Calculated properties

- hexagonal La2O3 (P-3m1), Ge on La's site next to N on O's site, charge +1, spin 1/2, on the O site with 4 La at a mean 2.39 Å, about C1 symmetry, nucleus: Ge with 3 O at 1.78 to 1.82 Å and 1 N at 1.83 Å, part of the defect, 1.83 Å from the atom with the most spin: PBEsol on HSE06 geometries (remark: this charge is never the stable one) quadrupole coupling eQVzz/h of ⁷³Ge -37.7 MHz, net spin on the atom (in its Voronoi cell) 0.002 electrons